Computed values

ilmenite-type CuVO3 (R-3), start: r²SCAN, carriers: electrons; G0W0 from r2SCAN; G₀W₀ conduction-band effective mass in the heavy-mass direction: 4.77 mₑ; assured conduction-band density of states effective mass in the G0W0 approximation: 8.64 mₑ; electron Fermi-surface complexity factor from one-shot GW: 5.6; assured Fermi surface complexity factor for electrons from G0W0: 5.6